First-principles data

Compound & Space group & Functional & Result \\
\hline
C12H16CuN4O4 & P21/c & r2SCAN+rVV10 & volume 9.2 Å³/atom \\
Bi1 O10 Ta1 W2 & Amm2 & r2SCAN & volume 13.5 Å³/atom \\
Al1 Ca1 In2 Pd4 & R$\bar{3}$m & r2SCAN & interband ε2 (3 eV) 7.0; interband ε2 (5 eV) 5.2 \\
Ti4MnCo3 & P4/mmm & r2SCAN & bulk modulus 168 GPa \\
As1 Pd2 Si1 Sr1 & I4mm & r2SCAN & shear modulus 44.3 GPa; Young's modulus 116 GPa; Poisson ratio 0.31; density 7.05 g/cm³; hydrostatic bulk modulus 99.4 GPa; universal anisotropy index 0.39 \\
Fe1 Mg1 Y1 & C2/m & r2SCAN & energy of formation 0.08 eV/atom \\
Mn5 Nb4 W1 & P4/mmm & r2SCAN & states at the Fermi level per eV per atom of its element (Nb 4d) 0.27; states at the Fermi level per eV per atom of its element (W 5d) 0.40; states at the Fermi level per eV per atom of its element (Mn 3d) 0.37 \\
Al1 Cu2 Zn6 & C2/m & r2SCAN & mean Bader charge (Cu) -0.65 e; mean Bader charge (Zn) 0.02 e; mean Bader charge (Al) 1.16 e \\
Al3 F12 K2 Li1 & R$\bar{3}$m & r2SCAN shifted to the HSE06 gap & onset of direct absorption at 1 per μm 9.26 eV; theoretical onset above band gap 0.30 eV; onset of direct absorption at 10 per μm 10.40 eV; direct absorption at 589 nm 0.00 per μm; efficiency of an ideal solar cell 0.5 μm thick by direct absorption 0.0 % \\
Cr1 Mo5 & Cmmm & r2SCAN & unscreened plasma energy of free electrons 6.17 eV; least unscreened plasma energy over polarisations 5.54 eV; lowest plasmon 11.09 eV; sunlight absorbed by an opaque piece 34 %; daylight through a 10 nm film 13 %; width of hyperbolic range 0.00 eV \\
Ce1 Cs3 Er2 S6 & C2/m & r2SCAN+rVV10 & nearest neighbours (Er–S) 2.74 Å; nearest neighbours (Ce–S) 2.86 Å; nearest neighbours (Cs–S) 3.41 Å \\
Ba1 Mg1 Pd1 Zn2 & Imm2 & r2SCAN & quadrupole coupling size (Mg) 2.25 MHz; highest NQR line (Mg) 0.598 MHz; field gradient Vzz (Pd) -6.93 ×10²¹ V/m²; field gradient's asymmetry (Pd) 0.82; quadrupole coupling size (Pd) 111 MHz; highest NQR line (Pd) 30.1 MHz \\